DFT results

LiAg<sub>4</sub>F<sub>5</sub> (#87)
functional: HSE06
computed VBM–CBM gap: 1.61 eV

Ge3S2Se4 (P-3m1)
functional: r²SCAN
computed VBM–CBM gap: 0.00 eV